Computed values

1. Ba<sub>2</sub>SiO<sub>4</sub> (010) surface (P2<sub>1</sub>/m), thickness t = 8.5 Å: r²SCAN electron affinity χ 1.44 eV
2. trigonal LaF<sub>3</sub>, Se<sub>F</sub> (next to 8 F and 4 La), 1-in-18 replacement: HSE12s calculated maximum bandgap in the neighbourhood of the Fermi energy 3.557 eV, calculated electronic gap between occupied and empty levels 2.248 eV, net μ<sub>spin</sub> per cell 1 μB, maximum spin magnetic moment on a single atom 0.631 μB [experiment: undoped LaF3 (P-3c1): band gap = 9.7 eV]
3. Y<sub>3</sub>Cu<sub>2</sub>Zn<sub>4</sub> (001) surface (C2/m), thickness t = 15.1 Å: r²SCAN calculated band-gap energy 0.00 eV
4. LaCoSb2 (P4/nmm), (100) surface, 6.5 Å film: HSE maximum spin magnetic moment on a single atom 2.216 μB
5. Pd<sub>3</sub>Te<sub>2</sub>, (010)-cut slab, ~11 Å thick, outermost Te replaced by Se: HSE03 calculated band-gap energy 0.00 eV
6. Ni<sub>6</sub>Zn<sub>2</sub>Ge (P-62m), neutral O<sub>i</sub>, supercell size: 27 atoms, reference: pure elements: SOGGA (remark: doubtful: it includes the strain energy of another functional's geometry) formation enthalpy 0.33 eV
7. Ni3Sn-type Ti<sub>3</sub>In, Pb<sub>In</sub>, 1-in-6 replacement: optB88-vdW (remark: doubtful: it includes the strain energy of another functional's geometry) substitution energy 0.21 eV
8. TiTa<sub>2</sub>W<sub>2</sub>Mo<sub>4</sub> (100) surface (C2/m), thickness t = 19.2 Å: HSE work function 4.29 eV
9. YLu<sub>3</sub>Si<sub>4</sub> (Cm): r²SCAN calculated band-gap energy 0.00 eV
10. Bi<sub>2</sub>Sb<sub>4</sub>SeTe<sub>8</sub> (P3m1), neutral Cu<sub>i</sub>, supercell size: 45 atoms, reference: pure elements: DFT-LDA formation enthalpy 0.86 eV
11. Cu<sub>2</sub>O<sub>3</sub> (010) surface (Fdd2), thickness t = 8.9 Å: LDA+U calculated band-gap energy 0.22 eV
12. Fr2Zn2Te3 (C2/m), (010) surface, 4.5 Å film: HSE (remark: doubtful: the cells may differ in a second way, such as a distortion that only some of them made, so their differences needn't come from the stated change) electron affinity χ 2.03 eV
13. YSc<sub>3</sub>Ni<sub>4</sub> (10-10) surface (R-3m), thickness t = 6.4 Å: GAM (remark: doubtful: it includes the strain energy of another functional's geometry) E<sub>surf</sub> 1.70 J/m2
14. In<sub>2</sub>Ga<sub>4</sub>PSb<sub>5</sub> (P3m1): r²SCAN+D3(BJ) formation energy -0.16 eV per atom
15. Ba<sub>2</sub>MgAg<sub>7</sub> (P-4m2), Au<sub>Mg</sub>, 1-in-4 replacement: DFT-LDA (remark: doubtful: it includes the strain energy of another functional's geometry) substitution energy 0.07 eV
16. ScCuIn (P-62m): MACE-MPA-0 (machine-learned potential) K<sub>0</sub> 87 GPa
17. Sr<sub>3</sub>AuSn<sub>3</sub> (P-1): r²SCAN unit-cell parameter a 4.915 angstrom, cell parameter along the b axis 6.396 angstrom, unit-cell edge length c 15.24 angstrom
18. HfCoGe<sub>2</sub> (P4/nmm), Sc<sub>Hf</sub>, 1-in-8 replacement: r²SCAN unit-cell parameter a 3.779 angstrom, unit-cell edge length c 8.771 angstrom, average distance from the impurity site to the 12 nearest atoms 2.868 angstrom, change in average atomic volume 0.289 %
19. MoIr<sub>2</sub>Al (110) surface (P4/mmm), thickness t = 8.0 Å: PET-OMAD-S (machine-learned potential) E<sub>surf</sub> 2.89 J/m2
20. SrCO<sub>3</sub> (Imm2), neutral V<sub>O</sub> (4-fold site), 30-site supercell: HSE calculated maximum bandgap in the neighbourhood of the Fermi energy 4.488 eV, calculated electronic gap between occupied and empty levels 4.488 eV
21. Lu3TlC (Pm-3m), La substituting for Lu, 1 in 24: r²SCAN average DOS within approximately ±0.4 eV of the Fermi level 0.176 states/eV per atom
22. Ag<sub>6</sub>Cu<sub>3</sub>Al<sub>2</sub>Sn<sub>4</sub> (C2/m): rVV10 average volume per atom 20.1 Å^3/atom
23. Ti<sub>2</sub>Si (10-10) surface (P-62m), thickness t = 11.8 Å: HSE calculated band-gap energy 0.00 eV
24. TaIrO<sub>4</sub> (100) surface (C2/m), thickness t = 11.9 Å: HISS+SOC ionisation energy 8.02 eV
25. Ca<sub>3</sub>PdIn<sub>3</sub>Ge<sub>2</sub> (10-10) surface (P-62m), thickness t = 6.3 Å: GAM work function 3.36 eV
26. Y<sub>3</sub>RuIn<sub>3</sub>Ge<sub>2</sub> (P-62m): GGA-PBEsol average volume per atom 21.5 Å^3/atom
27. ScV<sub>2</sub>AlO<sub>6</sub> (R3), neutral Va<sub>V</sub> (site 2 of 2), 40-site supercell: r²SCAN average DOS within approximately ±0.4 eV of the Fermi level 0.222 states/eV per atom, spin polarization P close to the Fermi level 99.95 %, net μ<sub>spin</sub> per cell 11 μB, maximum spin magnetic moment on a single atom 1.632 μB
28. ordered La<sub>4</sub>As<sub>2.5</sub>P<sub>0.5</sub> (I-4), Zr<sub>La</sub> (9-fold site), 1-in-16 replacement: DFT-LDA average DOS within approximately ±0.4 eV of the Fermi level 0.839 states/eV per atom
29. Sc<sub>2</sub>NiAg (110) surface (P4/mmm), thickness t = 6.7 Å: DFT-LDA work function 3.64 eV
30. GaGeSb (R-3m): r²SCAN average DOS within approximately ±0.4 eV of the Fermi level 0.089 states/eV per atom
31. Cu<sub>2</sub>HgGeS<sub>3</sub>Te (010) surface (Cm), thickness t = 7.9 Å: GGA-PBEsol E<sub>surf</sub> 0.39 J/m2
32. Rb<sub>2</sub>NaRhCl<sub>6</sub> (10-10) surface (P-3m1), thickness t = 12.0 Å: HSE mean NN distance 2.587 angstrom, height difference between the highest and lowest nuclei in the film 10.06 angstrom, smallest interatomic separation 2.351 angstrom